Simulation summary

r²SCAN+rVV10 gives monoclinic LaPI (space group P2$_{1}$/c) a formation enthalpy of -1.58 eV per atom.
DFT (r2SCAN) predicts that tetragonal Cu$_{2}$BeO$_{3}$ (copper beryllium oxide) (space group I$\bar{4}$m2) has a formation enthalpy of -1.46 eV per atom.
DFT (r2SCAN) predicts that FePtGe2 (space group P21/m) has a formation enthalpy of -0.23 eV per atom.
r²SCAN+rVV10 gives Mn2TaAs2F3 (space group Cm) a formation enthalpy of -1.61 eV per atom.
DFT (PBE) gives tetragonal KLi$_{2}$FeO$_{4}$ (potassium lithium iron oxide) (space group I$\bar{4}$2m) a formation enthalpy of -1.57 eV per atom.
DFT (r2SCAN) gives orthorhombic MnCrS$_{2}$Cl (space group Pnma) a formation enthalpy of -1.18 eV per atom.
DFT (r2SCAN) gives Mo3S4 (space group P63/m) (no spin) a formation enthalpy of -0.73 eV per atom.
DFT (r2SCAN) predicts that HfTi5Al3 (space group P-6m2) has a formation enthalpy of -0.34 eV per atom.
r²SCAN+U+rVV10 predicts that tetragonal Ac$_{2}$NiO$_{4}$ (actinium nickel oxide) (space group P4/nmm) has a formation enthalpy of -2.98 eV per atom.
DFT (r2SCAN) predicts that MgRu2Sb (space group I4/mmm) has a formation enthalpy of -0.20 eV per atom.
DFT (r2SCAN) predicts that orthorhombic intermetallic ThRh (space group Pnma) has a formation enthalpy of -0.97 eV per atom. As measured, ThRh (orthorhombic, Cmcm) has a formation enthalpy of -232.6 kJ/mol (298 K).
DFT (PBE) gives orthorhombic K$_{2}$PtTe$_{2}$ (potassium platinum telluride) (space group Immm) a formation enthalpy of -0.81 eV per atom.